DFT results

(0 0 1) MgHf5Ir6 surface (Immm), 6.5 Å slab
functional: HSE
remark: doubtful: it includes the strain energy of another functional's geometry
surface energy: 2.25 J/m2

AuAg2Sn (P4/mmm), Cd(Sn) center, 1 in every 8 substituted
functional: HSE
remark: doubtful: it includes the strain energy of another functional's geometry
energy of substitution: -0.31 eV

(0 0 1) PtCu4 surface (I4/m), 3.7 Å slab
functional: r²SCAN+SOC
DOS within ~0.2 eV of EF: 0.339 states/eV per atom

CsCrVCl6 (P312), Li(i)^{0} center, simulation box of 27 atoms
functional: GGA-PBEsol
total spin moment per cell: 19 Bohr magnetons
largest on-site spin moment: 3.212 Bohr magnetons

CaLaZn (I4mm), Ca(Zn)^{0} center, 27-atom cell, chemical potentials of the pure elements
functional: optB88-vdW
remark: doubtful: it includes the strain energy of another functional's geometry
E_f: 1.15 eV

(11-20) YScSe2 surface (P-3m1), 9.5 Å slab
functional: r²SCAN
mean nearest-neighbour (NN) spacing: 2.715 Å
extent of the slab's atomic coordinates along the surface normal: 7.933 Å
separation of the closest pair of atoms: 2.595 Å

(11-20) TaWMo2C4 surface (P3m1), 5.8 Å slab
functional: LDA
remark: doubtful: it includes the strain energy of another functional's geometry
surface energy: 3.87 J/m2

MoCoP (Pnma), V(Co)^{0} center, simulation box of 24 atoms
functional: HSE
DOS within ~0.4 eV of EF: 0.432 states/eV per atom

(1 1 0) NbMo2 surface (I4/mmm), 11.2 Å slab
functional: r²SCAN
workfunction: 4.45 eV

Hf3Cu2Al7 (C2/m), Pd(Cu) center, 1 in every 6 substituted
functional: HSE
DOS within ~0.4 eV of EF: 0.266 states/eV per atom

Zr3C2O (C2/m)
functional: HISS
calculated band gap Eg: 0.00 eV

(11-20) CaRu2O6 surface (P-31m), 10.4 Å slab
functional: SCAN+rVV10
conduction band minimum below the vacuum level: 5.16 eV

(11-20) SrAgBi surface (P63mc), 4.9 Å slab
functional: GGA-PBEsol
ionisation energy: 3.61 eV

Hf4MnFe3 (P4/mmm)
functional: PBEsol+SOC
DOS within ~0.2 eV of EF: 0.629 states/eV per atom
largest on-site spin moment: 0.002 Bohr magnetons

TaAu4 (C2/m)
functional: r²SCAN
cell length a: 9.041 Å
cell length b: 4.232 Å
lattice parameter c: 6.385 Å

La6Sc3PdIr11Sb9 (C222)
functional: optB88-vdW
DOS within ~0.4 eV of EF: 0.651 states/eV per atom

Pd6Cu5Ge (Cmmm), (010) surface, 18.9 Å film
functional: HSE
remark: doubtful: it includes the strain energy of another functional's geometry
surface energy: 1.40 J/m2

RhZn2Al6 (P31m), Zn(Al)^{0} center (13-fold site), 27-atom cell, chemical potentials of the pure elements
functional: r²SCAN
E_f: 0.23 eV

ordered Ga0.7Al0.3 (C2/m)
functional: HSE
DOS within ~0.2 eV of EF: 0.327 states/eV per atom

Ru4Co5 (I4/mmm)
functional: HSE
total magnetic moment per atom: 1.48 μ_B/atom

Li2SrSe2 (P-3m1)
functional: GGA-PBEsol
Debye temperature (elastic): 311.1 K

wurtzite GaSb (P63mc)
functional: HSE
cell length a: 4.326 Å
lattice parameter c: 7.129 Å
density ρ: 5.505 g/cm^3
mean nearest-neighbour (NN) spacing: 2.654 Å
average nearest-neighbor distance around Sb (CN = 4): 2.657 Å
observed: GaSb (zincblende, F-43m): density = 5.614 g/cm³

Ga2B3P5 (Imm2), Si(P) center (next to 1 B), 1 in every 15 substituted
functional: HSE
remark: doubtful: it includes the strain energy of another functional's geometry
energy of substitution: 1.61 eV

Sc4Bi2O (I4/mmm)
functional: LDA
DOS within ~0.2 eV of EF: 0.821 states/eV per atom